DFT results

HSE06-D3(BJ)//r2SCAN+rVV10 run on Si(110) slab with one H adsorbed on each Si atom of the top layer, SiHCl3 adsorbed, in-plane cell area 1.25 nm² (remark: not checked against measurements) finished: molecular adsorption energy, E(surface + molecule) − E(surface) − E(molecule) = -0.40 eV
r2SCAN run on InGaZnO4 (P2/m), N on O's site next to Sn on Ga's site, with its cations ordered, in its lowest form at each charge (remark: the supercell may bias an open shell's anisotropy; not checked against measurements) finished: lowest principal elastic dipole moment at charge +1 and EF = Ev (positive sign: defect expands the lattice) = 9.2 eV, middle principal elastic dipole moment at charge +1, Fermi level at VBM (sign convention: positive expands the crystal) = 10.1 eV, maximum eigenvalue of the elastic dipole tensor Pij for q = +1 and EF = E_VBM (positive = expansive) = 15.5 eV
ωB97M-V//r2SCAN+rVV10 run on NH2 on unpassivated Cu2O(111), adsorbed without dissociation, 0.81/nm² (remark: not checked against measurements; distant slab atoms move, so it may depend on the cell's size; the surface is metastable, as it has a lower form) finished: electronic adsorption energy ΔE_ads, exothermic negative = -2.80 eV
B2GP-PLYP-D3(BJ)//ωB97X-D3(BJ) run on gas-phase dissociative electron attachment e⁻ + BMe2(NMe3) → BMe2⁻ + NMe3 (remark: not checked against measurements) finished: thermochemical onset at 0 K = 1.04 eV
HSE06-D3(BJ)//r2SCAN+rVV10 run on a-Si3N4 slab terminated by NH2 (4.3 nm⁻²) and NH (4.3 nm⁻²), reaction [C5H7O2]* + RuCpEt(CO)2 → [C5H7O2]Ru(C5H5)Et(CO)* + CO (RuCpEt(CO)2 = dicarbonyl(cyclopentadienyl)(ethyl)ruthenium) at a full inhibitor layer of acetylacetone (enol) (bound by Hacac + NH2* → C5H7O2* + NH3; 3.4 per nm²), less one molecule per cell,, in-plane cell area 1.16 nm² (remark: not checked against measurements; its edge-sharing tetrahedra may be unusually reactive; one patch of a glass that a learned potential made; the separated products may be too high; the slab has a lower form) finished: ΔEr for non-interacting reactants going to non-interacting products = 1.09 eV
transition-state theory on optB88-vdW//r2SCAN+rVV10 run on bare Cu(111) slab, reaction C2H3O2* → CH3* + CO2 at a full inhibitor layer of acetic acid (bound by AcOH → C2H3O2* + ½ H2; 6.7 per nm²), in-plane cell area 1.48 nm² (remark: r2SCAN+rVV10 missed its lab check on layers' densities and losses; a surface atom is also pulled from its site; faster ways of decomposing weren't searched; with estimated vibrations) finished: log10 of the site-normalised net rate (s⁻¹) at 150 °C, parallel reactions not considered = -14.0, log10 of the site-normalised net rate (s⁻¹) at 250 °C, parallel reactions not considered = -8.8, log10 of the site-normalised net rate (s⁻¹) at 350 °C, parallel reactions not considered = -5.2, log10 of the site-normalised net rate (s⁻¹) at 450 °C, parallel reactions not considered = -2.7
rev-vdW-DF2//r2SCAN+rVV10 run on a-SiO2 (4.1 OH/nm²), triisobutylaluminium adsorbed, in-plane cell area 1.45 nm² (remark: not checked against measurements; one patch of a glass that a learned potential made; the slab has a lower form) finished: molecular adsorption energy, E(surface + molecule) − E(surface) − E(molecule) = -1.31 eV
r2SCAN+rVV10 on rescaled rev-vdW-DF2 geometries run on Br in place of one Si atom 4.4 Å below the Si-terminated tetragonal MoSi2(112) surface (remark: the same calculation in rev-vdW-DF2 missed its lab check on pure metals) finished: substitutional formation energy E_f (μ_Br from gaseous HBr minus 1/2 H2, μ_Si from bulk solid Si) = 4.05 eV
r2SCAN+rVV10 run on amorphous silicon oxycarbide with 9% C and no H (modelled as Si42C10O64), one Kr atom, at one cell's bottleneck, in a ring of 9 Si and 9 O atoms, centred 2.46 Å from the nearest atom of the undisturbed glass, closest contact Kr to O 2.66 Å, at the transition state (remark: the glass is a bond-switching model) finished: Bader charge on Kr = 0.02 e, largest shift in position of a host atom = 0.35 Å, strain energy of the glass network = 0.37 eV
RPBE run on Pt2Al3 (P-3m1), Al on Pt's site paired with one Pt vacancy (remark: the same calculation in r2SCAN missed its lab check on diffusion in compounds; a lower path may exist) finished: activation energy for migration within the ab plane = 2.03 eV, activation energy for diffusion in the basal plane (formation + migration), stoichiometric crystal at 300 °C = 4.87 eV, basal-plane migration barrier relative to the lowest metastable state on the path = 1.96 eV, migration barrier along c = 2.98 eV, defect formation energy plus migration barrier along the c axis, stoichiometric crystal at 300 °C = 5.83 eV, Em (∥ c) from the lowest metastable minimum on the path = 2.92 eV
HSE06 run on monoclinic HfO2 (P21/c), Ta on Hf's site, charge -1, spin 1, about C1 symmetry finished: total hafnium spin population = 0.19 electrons, total oxygen spin population = 0.53 electrons, total tantalum spin population = 1.28 electrons
harmonic transition-state theory on r2SCAN+rVV10//rev-vdW-DF2 run on decomposition step of surface-bound cyclic C(CHCH2)CHCHCHCH to cyclic C(CHCH)CHCHCHCH plus adsorbed H on Ir(111) (remark: the same calculation in rev-vdW-DF2 missed its lab check on barriers) finished: log10 kf(200 °C) in s⁻¹ = 7.7, log10 kf(300 °C) in s⁻¹ = 8.7, log10 kf(400 °C) in s⁻¹ = 9.4, log10 of the reverse reaction rate per site in s⁻¹ at unit coverages and 300 °C = 6.9
rev-vdW-DF2 with HSE06 band edges run on ferroelectric lithium metatantalate (R3c, No. 161), silicon in an interstitial position (Si_i), using elemental reference phases for the atomic chemical potentials (remark: a lower state may be missing; the guest may have taken a host atom's site; not checked against measurements) finished: formation energy with the Fermi level at midgap = -3.46 eV, equilibrium charge state for a mid-gap Fermi level = 4 e
rev-vdW-DF2//r2SCAN+rVV10 run on clean Al(110) surface after uptake of 17.8 S atoms/nm², reaction 1/2 S2(g) → S(surface), 0.90 nm² slab cell (remark: r2SCAN+rVV10 missed its lab check; a rebuilt layer, which a real surface needn't reach) finished: average ΔE of reaction over the coverage range from zero to the present coverage = -2.56 eV, ΔEr averaged over the coverage interval starting at 13.3 nm⁻² and ending at this coverage = -2.43 eV
rev-vdW-DF2 run on the reaction Al(CH3CH(CH2)CH3)2* + TaBr5* → Al(CH3CH(CH2)CH3)2Br* + TaBr4* on Al-terminated Al3Ta(110) (remark: this method missed its lab check; a lower minimum lies just before the saddle; the top lies below the separated reactants or products) finished: activation energy relative to the separately adsorbed reactants = -0.08 eV
B2GP-PLYP-D3(BJ)//ωB97X-D3(BJ) run on reaction TiF4(PH3)(g) → TiF4(g) + PH3(g) (remark: not checked against measurements) finished: bond dissociation energy (BDE) at 0 K = 0.26 eV
r2SCAN ΔSCF run on cubic Sc2O3 (Ia-3), N on O's site, charge -1, atom: Sc with 1 N at 2.07 Å and 5 O at 2.10 to 2.20 Å, 2.1 Å from the defect (remark: such values missed their lab check, which had only other elements) finished: scandium 2p core-electron binding energy minus its value at the same site in the defect-free lattice = -1.01 eV, Sc 2p core-level binding energy shift relative to the average over Sc sites in the perfect crystal = -1.03 eV, initial-state term of ΔEB(Sc 2p) (defective minus perfect crystal, same site) = -0.77 eV, final-state contribution to the Sc 2p core-level shift relative to the same site in the perfect crystal = -0.24 eV
r2SCAN+rVV10 run on wurtzite AlN with Zn on 4.17% of the cation sites and Zr on 4.17% of the cation sites, stress-free, one quasi-random Al44Zn2Zr2N48 cell, uniform polarization reversal through the layered hexagonal structure finished: average anion displacement relative to the cations = 1.170 Å, Z* of an anion averaged over its travel = -2.97 e
rev-vdW-DF2 run on reaction Ru(PhEt)(chd)* + O* → Ru(cyclo[CH2CHCHCHCHCH])(PhEt)* + OH* on Ru(0001) precovered with 7.5 O per nm², 1.59 nm² cell, PhEt: ethylbenzene, chd: 1,3-cyclohexadiene finished: C-H separation at the saddle point for the dissociating bond = 1.40 Å, dTS(H-O), forming bond = 1.21 Å, magnitude of the imaginary frequency at the transition state in the rigid-slab approximation = 1337 cm⁻¹, q_ads(TS), net Bader charge = -0.02 e, ΔE_ZPE‡ for the forward reaction = -0.09 eV
r2SCAN ΔSCF on r2SCAN+rVV10 geometries run on bare Rh(111), Zr atom (bonded to 4 Cl, and to 4 Rh of the surface) of intact adsorbed ZrCl4, coverage 1.01 per nm² (remark: its lab check passed, but had no case like this; its calibration, in a metal, may not carry over; less sure for a transition metal in a compound) finished: Zr 3d5/2 XPS peak position on a Fermi-referenced binding-energy scale calibrated with one measured line = 180.33 eV
transition-state theory on r2SCAN+rVV10 run on (110)-oriented rutile TiO2 with a bare surface, etch step CF3I(g) → CF3 (on 1 O and 1 Ti) + I (on 1 Ti) (CF3I breaking its C-I bond), 1.15 nm² slab cell (remark: not checked against measurements; sensitive to the slab's thickness) finished: log10 of the rate in s⁻¹ at which a free site reacts over the barrier with the gas at 1 Torr, 25 °C = -22.4, log10 of the rate in s⁻¹ at which a free site reacts over the barrier with the gas at 1 Torr, 250 °C = -12.1, log10 of the rate in s⁻¹ at which a free site reacts over the barrier with the gas at 1 Torr, 600 °C = -6.5, log10 of the kinetic constant in s⁻¹ for the adsorbed molecule passing over the barrier at 25 °C = -20.9, log10 of the kinetic constant in s⁻¹ for the adsorbed molecule passing over the barrier at 250 °C = -6.5, log10 of the kinetic constant in s⁻¹ for the adsorbed molecule passing over the barrier at 600 °C = 1.2
PBE0-D3(BJ) run on gas-phase reaction Al(CH3CH(CH3)O)I2 → Al(CH3)I2 + CH3CHO finished: modulus of the imaginary harmonic frequency of the transition structure = 302 cm⁻¹, r‡(C–C), breaking bond = 2.255 Å, Al-O separation at the saddle point for the dissociating bond = 1.818 Å, dTS(Al-C), forming bond = 2.06 Å
LAK run on substitutional nitrogen on the oxygen site in an orthorhombic Hf0.5Zr0.5O2 capacitor with TiN(111) top and bottom electrodes, d = 1.1 Å from the electrode's outermost plane, interface 1, 3 Ti + 1 Zr coordination, 6.3×10¹³ cm^-2 (remark: one site in one model) finished: number of electrons transferred from the defect to the electrode (Bader) = -0.14, nitrogen Bader charge = -1.72 e
TASK on r2SCAN geometries run on Si3Ge (space group P-4m2) in which Sn replaces 3.12% of the Ge atoms (3.8×10²⁰ cm⁻³), atomically ordered alloy, neutral dopants on a regular lattice, r2SCAN cell of the dopant-free crystal, SOC off (remark: not checked against measurements) finished: energy of the conduction valley at 0.33 of the way from Γ to Z relative to the band edge (undoped host) = 0.254 eV, change on doping in the energy of the conduction valley at 0.33 of the way from Γ to Z relative to the band edge = 0.006 eV